Simulation summary

| crystal | space group | case | theory | DOS within ~0.4 eV of EF [states/eV per atom] |
|---|---|---|---|---|
| SrNbO3 | R-3c | neutral O vacancy, 40-atom cell | optB88-vdW | 0.319 |
| La2Pd4As3Te | P-4m2 | Bi substituting for As (4-fold site), 8.33% Bi | HSE06 | 0.364 |
| MgYCu | C2/m | Sn substituting for Mg, 1 in 12 | HSE06 | 0.571 |
| Ba2GaBi5 | No. 107 | V_Ba^{×}, supercell of 32 atoms | HSE06 | 0.446 |